Calculated properties

gaseous CdH2 was studied in PBE0-D3(BJ), where its magnitude of the dipole moment equals 0.00 D, its HOMO eigenvalue equals -7.82 eV, its calculated E_gap (HOMO-LUMO) equals 6.98 eV, its zero point energy equals 29.4 kJ mol⁻¹, its absolute entropy at 298 K (standard state) equals 209 J/(mol K) and its calculated harmonic wavenumber of the strongest IR absorption band equals 1820 1/cm.